DFT results

monoclinic CsTiTe2 (C2/c) was studied in SCAN+rVV10, where its net magnetic moment equals 0.25 μB/atom.

a (11-20)-oriented hexagonal SrAs surface (P-6m2) (t_film = 12.0 Å) was studied in HSE06 (remark: doubtful: this k-mesh is coarse for a metal), where its electron affinity equals 2.55 eV.

ilmenite-type ZnTiO3 (R-3) was studied in HISS, where its computed widest gap near the Fermi level equals 5.678 eV and its computed gap between filled and empty levels equals 5.678 eV. In experiments on ZnTiO3 (R-3), the band gap is 3.1 eV.

Ba2UMnO6 (Fm-3m) was studied in PBEsol+U, where its largest spin moment on one atom equals 4.143 μB.

a (1 0 0)-oriented tetragonal YCuAs2 surface (I4/mmm) (t_film = 9.6 Å) was studied in SevenNet-l3i5 (machine-learned potential), where its surface energy equals 0.89 J/m2.

monoclinic AgZnBi (C2/m) was studied in PBEsol, where its density of states within about 0.4 eV of the Fermi level equals 0.260 states/eV per atom.

Within rVV10, monoclinic Ti2ZrMoSe8 (C2/m) is found to have a bulk modulus of 35 GPa.

Within r²SCAN+D3(BJ), chalcopyrite LiAlTe2 is found to have a mean electron effective mass of 0.38 m_e.

Within r²SCAN+SOC, the neutral Ge vacancy (V_Ge) in monoclinic Sc6Ge2PS3 (C2/m) (36-atom simulation cell) is found to have a density of states within about 0.4 eV of the Fermi level of 0.305 states/eV per atom.

Within r²SCAN, a neutral Ag interstitial in Ba2Ag4BiAs3 (P-4m2) (30-atom cell) is found to have a largest shift of a host atom of 1.280 Å.

Within r²SCAN+SOC, a (10-10)-oriented trigonal PtAgBi2 surface (P-3m1) (t_film = 3.8 Å) is found to have a surface energy of 0.42 J/m2.

a (10-10)-oriented hexagonal TiV2 surface (P6_3/mmc) (t_film = 13.0 Å) was studied in LDA, where its computed band gap equals 0.00 eV.

tetragonal MgY2Sc (P4mm) was studied in PBEsol, where its bulk modulus equals 44 GPa.

a (1 1 0)-oriented tetragonal CoAg3Zn4 surface (P4/mmm) (t_film = 10.1 Å) was studied in HISS, where its work function equals 4.42 eV.

Within HSE06, Cs5CuSb2 (R-3m) is found to have a computed band gap of 1.40 eV.

Within r²SCAN+SOC, a (11-20)-oriented rhombohedral AuCuSn2 surface (R-3) (t_film = 3.7 Å) (remark: doubtful: it includes the strain energy of another functional's geometry) is found to have a surface energy of 0.60 J/m2.

a (11-20)-oriented trigonal BaSbAsO6 surface (P312) (t_film = 5.1 Å) was studied in r²SCAN, where its mean distance to the nearest neighbour equals 1.880 Å, its distance between the film's outermost nuclei equals 5.011 Å and its shortest distance between two atoms equals 1.649 Å.

Within r²SCAN+SOC, the (100) surface of Pt3Cu4 (I4/mmm) (5.5 Å film) is found to have a density of states within about 0.2 eV of the Fermi level of 0.734 states/eV per atom.

Within HSE06, P substituting for N (next to 3 Nb and 3 Ti) in ZrTiNb2N4 (P3m1) (1 in 16) is found to have a density of states within about 0.4 eV of the Fermi level of 0.216 states/eV per atom.

A neutral Mo-on-Te antisite (Mo_Te) in rhombohedral ordered MoS0.5SeTe0.5 (R3m) (24-atom supercell, referenced to the pure elements) was studied in LDA (remark: doubtful: it includes the strain energy of another functional's geometry), where its formation energy equals 4.38 eV.

Within SevenNet-l3i5+D3(BJ) (machine-learned potential), monoclinic GaBNP (C2/m) is found to have a formation energy of -0.34 eV/atom.

a (1 0 0)-oriented tetragonal Cs2RuO2Cl4 surface (I4/mmm) (t_film = 3.6 Å) was studied in r²SCAN, where its computed band gap equals 1.75 eV.

Within r²SCAN+rVV10, a Sn dopant on an In site (Sn_In) (site 1 of 2) in trigonal In2Al4P5As (P3m1) (25% Sn-doped) (remark: doubtful) is found to have a computed widest gap near the Fermi level of 0.370 eV.

Within PBEsol, tetragonal MgAlFe2Ni4C2 (I4/mmm) is found to have a density of states within about 0.4 eV of the Fermi level of 0.568 states/eV per atom, a shear modulus (Hill average) of 110.3 GPa, a Young's modulus (Hill average) of 283.8 GPa, a highest zone-centre vibration of the computed cell of 854.2 cm⁻¹, an energy of mixing from MgFeNi2C and AlFeNi2C in the P4/mmm structure of -9.986 meV/atom and a Poisson's ratio (Hill average) of 0.287.

InAgGa2S4 (I4/m) was studied in PBEsol, where its volume equals 21.3 Å³/atom.

The (10-11) surface of Rh2Pd3 (R-3m) (9.4 Å film) was studied in r²SCAN+D3(BJ), where its work function equals 4.87 eV.

rhombohedral LaH2Cl (R-3m) was studied in PET-OMat-S+D3(BJ) (machine-learned potential), where its formation energy equals -1.38 eV/atom.

A Cd dopant on an Ag site (Cd_Ag) in monoclinic Ag2SnSSe2 (Cm) (1-in-12 replacement) was studied in PBEsol (remark: doubtful), where its substitution energy equals -0.55 eV.

Within HSE06, monoclinic Ca2AuAsO6 (C2/m) is found to have a computed band gap of 3.59 eV.

Within HSE06, a slab cut parallel to the (010) plane of Ca2PbSnO6 (film thickness ~12 Å, plane indexed on the ordered lattice) is found to have an ionization energy of 7.20 eV.

A Zr dopant on a W site (Zr_W) in tetragonal W2B (I4/mcm) (1-in-16 replacement) was studied in optB88-vdW, where its density of states within about 0.4 eV of the Fermi level equals 0.519 states/eV per atom.

Within TM, cubic PtAg3 (Pm-3m) is found to have a density of states within about 0.4 eV of the Fermi level of 0.340 states/eV per atom.